DFT results

With r2SCAN, we obtain for a vacancy–O defect pair (V(F)–O(F)) in fluorite CaF₂ (-1 charge state, C_2v configuration) a mean O–Ca distance (defect O to 4 Ca neighbours) of 2.222 Å and a total spin magnetic moment of 1 Bohr magnetons.